Calculated properties

## BiSbYb (space group Amm2, #38)
r2SCAN results
remark: doubtful: it includes the strain energy of another functional's geometry
formation energy per atom: -0.67 eV/atom

## N4Si2Zr (space group Imma, #74)
r2SCAN results
remark: doubtful: it includes the strain energy of another functional's geometry
formation energy per atom: -1.01 eV/atom